We ran r2SCAN+rVV10 on the reaction OMe* + aniline → NHPh* + MeOH on α-cristobalite SiO2(101) with 4.9 OCH3 per nm² (1.63 nm² cell) and found that its q_B(reacting Si, TS) from Bader charge analysis is 3.32 e, its q_B(reacting O, TS) from Bader charge analysis is -1.27 e, its q_B(reacting N, TS) from Bader charge analysis is -1.47 e and its q_B(reacting H, TS) from Bader charge analysis is 0.55 e.